1. Pd4SrTe2 [P4_2/mnm, #136]: r²SCAN E_form -0.70 eV per atom
2. LaNiRhB2C [I-4m2]: r²SCAN absolute value of the nuclear quadrupole coupling constant of nickel 17.3 MHz, position of the highest-frequency peak in the nickel NQR spectrum 8.65 MHz, rhodium electric field gradient (Vzz) 12.6 ×10²¹ V/m², Rh-site field-gradient asymmetry parameter 0.00, boron electric field gradient (Vzz) -1.38 ×10²¹ V/m², B-site field-gradient asymmetry parameter 0.21
3. In2Ag9Mg [P4/mmm, #123]: r²SCAN average QTAIM charge of Mg 1.57 e, average QTAIM charge of Ag -0.27 e, average QTAIM charge of In 0.43 e
4. FeCuKSe2 [I-4m2, #119]: r²SCAN valence-band separation Ev1 − Ev2 within the VBM spin channel 0.77 eV
5. Ga2AuPtLa [P4/nmm, #129]: r²SCAN small-sphere absorption in water over the 400–700 nm range 23 μm²/μm³, small-sphere absorption in water over the 700–1350 nm range 5.5 μm²/μm³
6. ZnAuCu2Sc4 [R-3m, #166]: r²SCAN shear modulus 44.1 GPa, Young's modulus of elasticity 115 GPa, lateral contraction ratio ν 0.30, ρ_calc 6.57 g/cm3, incompressibility K 96.2 GPa, elastic anisotropy (universal index) 0.61
7. PdAg2LiCl6 [P1, #1]: r²SCAN electron effective mass at 13° from [10−1] 1.9 m_e, electron effective mass at 16° from [1−11] 3.4 m_e, effective electron mass along a direction 20° from [010] 8.1 m_e
8. CmBO3 [Pnma, #62]: r²SCAN Cm spin moment magnitude (with SOC) 6.29 Bohr magnetons